PBE gives bismuth tantalum selenide (BiTaSe4) (I4_1/a) a calculated Eg (direct) of 0.527 eV.

HSE06 gives ordered Ge0.4Si0.6 (Imm2) a calculated Eg (direct) of 0.960 eV.